Calculated properties

Formula; Space group; Method; Result
Tl2CdF4; Pbam, no. 55; HSE06 hybrid DFT; calculated band gap 3.18 eV
Pb2GeS4; P2_1/c, no. 14; r2SCAN+rVV10; E_form -0.57 eV per atom
CoMnPN3; Cc, no. 9; r2SCAN+rVV10; E_form -0.51 eV per atom
Ac2MnFeO6; C2/m; r2SCAN+U; crystallographic density D_x 8.61 g/cm^3
CuNiS6; Pnn2, no. 34; r2SCAN+rVV10; E_form -0.20 eV per atom
CaNiSn; Pnma, no. 62; r2SCAN meta-GGA; V/N 20.8 Å^3/atom
Cs4CoFe3O8; P1, no. 1; r2SCAN+U; E_form -1.68 eV per atom
Si(NH3)H3I; Pmn2_1, no. 31; PBE+D3; calculated smallest valence-to-conduction band separation at the same k-point 4.24 eV